| compound | system | method | remark | result |
|---|---|---|---|---|
| amorphous HfO₂ film surface with an areal OH density of 6.7/nm² | reaction [C6H13S]* + HfCp(NMe2)3 → NMe2* + [C6H13S]Hf(C5H5)(NMe2)2 (HfCp(NMe2)3 = (cyclopentadienyl)tris(dimethylamido)hafnium) at a full inhibitor layer of hexanethiol (bound by HexSH + OH* → C6H13S* + H2O; 4.2 per nm²), in-plane cell area 1.19 nm², pressure of the gas 10 Pa | transition-state theory on r2SCAN+rVV10 | not checked against measurements; a higher saddle may lie on the way; from a constrained structure, not a true saddle; in the adsorbed product the ligand only bridges to the surface; one patch of a glass that a learned potential made; other bonds change too; with estimated vibrations | log10 of the reverse rate constant in s⁻¹ (250 °C) 10.7 |
| pristine W(110) | reaction [C2H3O2]* + MoCl5 → Cl* + [C2H3O2]MoCl4* at a full inhibitor layer of acetic acid (bound by AcOH → C2H3O2* + ½ H2; 7.4 per nm²), in-plane cell area 1.48 nm², pressure of the gas 10 Pa | transition-state theory on optB88-vdW//r2SCAN+rVV10 | not checked against measurements; each molecule is taken to wait as the bound ion; with estimated vibrations | log10 of the reverse rate constant in s⁻¹ (400 °C) -0.6 |